Calculated properties

monoclinic HfO2 (P21/c), Ca on Hf's site next to interstitial Li, charge 0, spin 1/2, about C1 symmetry, nucleus: Hf with 7 O at 2.07 to 2.17 Å, 2.07 Å from the atom with the most spin
functional: r2SCAN on HSE06 geometries
remark: this charge is never the stable one
N↑ − N↓ in the atom's Voronoi cell: -0.016 electrons

reaction Ti(N(CH3)2)2(NH3)(Cp)* → Ti(HN(CH3)2)(N(CH3)2)(NH2)(Cp)* on N/Ti-terminated TiN(100)
functional: rev-vdW-DF2
remark: this method missed its lab check; only an estimate, as no saddle converged; further bonds break past the saddle
activation barrier relative to the adsorbed reactant: 1.20 eV

Al3Sc (Pm-3m), Y_Al defect, rich limits set by the pure elements or spontaneous vacancies, ignoring other compounds
functional: PBEsol on r2SCAN geometries
remark: not checked against measurements
dissolution energy of Y from bulk Y (Al-rich): 1.74 eV
dissolution energy of Y from bulk Y (Sc-rich): 1.11 eV

fluorinated monoclinic ZrO2(-111), with 18.0 F per nm², recoil ejection of F from the surface, kick along the outward normal to the F atom, which has 2 F-Zr bonds to the surface and lies 0.86 Å below the highest atom, 1.33 nm² cell at 0 K
functional: r2SCAN molecular dynamics
remark: not checked against measurements
critical recoil energy: 7.73 eV
ratio of the recoil energy threshold to the removal energy with atoms held fixed: 1.12